Computed values

compound & space group & case & theory & strain normal to the (0001) plane [%] \\
\hline
CuAlC2O6 & R-3 & +1.5% biaxial strain in the (0001) plane & DFT-PBEsol & -1.352 \\
TiCoGe & P-62m & -0.8% biaxial strain in the (0001) plane & DFT-PBEsol & 0.835 \\
Ga$_{4}$TeSe$_{2}$S & #156 & -2.4% biaxial strain in the (0001) plane & PBE+D3(BJ) & 1.471 \\
MgZn4S3Se2 & R3m & -2.4% biaxial strain in the (0001) plane & DFT-PBEsol & 1.647 \\
In$_{3}$Ga$_{4}$P$_{7}$ & #160 & -4.5% biaxial strain in the (0001) plane & DFT-PBEsol & 2.470 \\
TiTa2V5C4 & P3m1 & -4.5% biaxial strain in the (0001) plane & DFT-PBEsol & 2.482 \\
CsBiF$_{6}$ (caesium hexafluorobismuthate) & #148 & -0.5% biaxial strain in the (0001) plane & DFT-PBE & 0.234 \\
RuCo$_{5}$ & #164 & -1.2% biaxial strain in the (0001) plane & DFT-PBE & 0.768 \\